Calculated properties

| formula | space group | method | result |
|---|---|---|---|
| YZr2Al | Cmcm | DFT (r2SCAN) | imaginary part of the interband dielectric function at 3 eV 12; imaginary part of the interband dielectric function at 5 eV 6.0 |
| LaFe2Ge2 | I4/mmm | DFT (r2SCAN) | imaginary part of the interband dielectric function at 3 eV 14; imaginary part of the interband dielectric function at 5 eV 9.8 |
| Sc5Si2Bi2 | Cmce | DFT (r2SCAN) | imaginary part of the interband dielectric function at 0.5 eV 25; imaginary part of the interband dielectric function at 0.75 eV 24; imaginary part of the interband dielectric function at 1 eV 23; imaginary part of the interband dielectric function at 1.25 eV 20; imaginary part of the interband dielectric function at 1.5 eV 22; imaginary part of the interband dielectric function at 2 eV 16 |
| ScRh2Sb | Fm-3m | DFT (r2SCAN) | imaginary part of the interband dielectric function at 3 eV 19; imaginary part of the interband dielectric function at 5 eV 11 |
| TiNi4Rh | F-43m | DFT (r2SCAN) | imaginary part of the interband dielectric function at 0.5 eV 103; imaginary part of the interband dielectric function at 0.75 eV 104; imaginary part of the interband dielectric function at 1 eV 62; imaginary part of the interband dielectric function at 1.25 eV 44; imaginary part of the interband dielectric function at 1.5 eV 41; imaginary part of the interband dielectric function at 2 eV 33 |
| LaAuSi | P-6m2 | DFT (r2SCAN) | imaginary part of the interband dielectric function at 0.5 eV 15; imaginary part of the interband dielectric function at 0.75 eV 21; imaginary part of the interband dielectric function at 1 eV 40; imaginary part of the interband dielectric function at 1.25 eV 34; imaginary part of the interband dielectric function at 1.5 eV 19; imaginary part of the interband dielectric function at 2 eV 8.8 |
| Ta2Nb | P-3m1 | DFT (r2SCAN) | imaginary part of the interband dielectric function at 3 eV 17; imaginary part of the interband dielectric function at 5 eV 17 |
| La3Pt8Ge | R3m | DFT (r2SCAN) | imaginary part of the interband dielectric function at 3 eV 16; imaginary part of the interband dielectric function at 5 eV 9.3 |
| ZrTaPt4 | C2/m | DFT (r2SCAN) | imaginary part of the interband dielectric function at 3 eV 23; imaginary part of the interband dielectric function at 5 eV 13 |
| NbCuZn | I4mm | DFT (r2SCAN) | imaginary part of the interband dielectric function at 3 eV 18; imaginary part of the interband dielectric function at 5 eV 10 |
| Sr2GaSbAs | P21/m | r²SCAN+rVV10 | imaginary part of the interband dielectric function at 3 eV 11; imaginary part of the interband dielectric function at 5 eV 8.2 |
| Tl4SeS2 | Cmcm | r²SCAN+rVV10 | imaginary part of the interband dielectric function at 0.5 eV 6.9; imaginary part of the interband dielectric function at 0.75 eV 6.0; imaginary part of the interband dielectric function at 1 eV 7.6; imaginary part of the interband dielectric function at 1.25 eV 5.9; imaginary part of the interband dielectric function at 1.5 eV 6.9; imaginary part of the interband dielectric function at 2 eV 8.3 |
| V2Ni3Ga | Cmmm | DFT (r2SCAN) | imaginary part of the interband dielectric function at 0.5 eV 42; imaginary part of the interband dielectric function at 0.75 eV 39; imaginary part of the interband dielectric function at 1 eV 36; imaginary part of the interband dielectric function at 1.25 eV 29; imaginary part of the interband dielectric function at 1.5 eV 27; imaginary part of the interband dielectric function at 2 eV 26 |
| Mg3IrCu | Cmcm | DFT (r2SCAN) | imaginary part of the interband dielectric function at 0.5 eV 95; imaginary part of the interband dielectric function at 0.75 eV 61; imaginary part of the interband dielectric function at 1 eV 37; imaginary part of the interband dielectric function at 1.25 eV 23; imaginary part of the interband dielectric function at 1.5 eV 16; imaginary part of the interband dielectric function at 2 eV 12 |
| CaLaIr4Si4 | P4/mmm | DFT (r2SCAN) | imaginary part of the interband dielectric function at 3 eV 11; imaginary part of the interband dielectric function at 5 eV 9.2 |
| Au4AlSn5 | C2/m | DFT (r2SCAN) | imaginary part of the interband dielectric function at 3 eV 11; imaginary part of the interband dielectric function at 5 eV 4.0 |